According to r2SCAN+rVV10, V4SiSe4 (Pbam, orthorhombic) has a computed bandgap of 0.00 eV. According to HSE06, EuRhSiN (P4/nmm) has a computed bandgap of 0.00 eV. At the HSE06 level, NpF5 (C2/c, monoclinic) shows a computed bandgap of 3.63 eV. At the HSE06 level, Fr2AgAuCl6 (I4/mmm, tetragonal) shows a computed bandgap of 1.14 eV. At the HSE06 level, Sc3AsOS (P21/m) shows a computed bandgap of 0.00 eV. At the HSE06 level, C4H12CaO10 (P-1, triclinic) shows a computed bandgap of 6.14 eV. According to HSE06, WMo2Te2Se4 (P3m1, trigonal) has a computed bandgap of 0.78 eV. At the r²SCAN level, MoRh2Zn (P4/mmm) shows a computed bandgap of 0.00 eV. At the r2SCAN+rVV10 level, SrAg2Te2 (Pnma, orthorhombic) shows a computed bandgap of 1.09 eV. At the HSE06 level, InSn2Bi (Fm-3m) shows a computed bandgap of 0.00 eV. At the r2SCAN+rVV10 level, La3CoSb (Pnma, orthorhombic) shows a computed bandgap of 0.00 eV. According to r²SCAN, EuSe2O5 (P-1, triclinic) has a computed bandgap of 0.00 eV. At the r²SCAN level, Mn2ZnC (P63/mmc, hexagonal) shows a computed bandgap of 0.00 eV. According to HSE06, AgPt(SO4)2 (C2/m, monoclinic) has a computed bandgap of 2.45 eV. According to r²SCAN, NpBeP (P63/mmc, hexagonal) has a computed bandgap of 0.00 eV. According to r²SCAN, Mn2CoZnN (P4/mmm, tetragonal) has a computed bandgap of 0.00 eV.